Task: estimate the r²SCAN result for CaYIO6 (P-31c, #163).
Answer: electric field gradient Vzz at I 1.10 ×10²¹ V/m², EFG asymmetry parameter η at the I site 0.00, I NQCC (absolute value) 18.3 MHz, highest nuclear quadrupole resonance frequency of iodine 5.49 MHz, electric field gradient Vzz at O 14.0 ×10²¹ V/m² and EFG asymmetry parameter η at the O site 0.15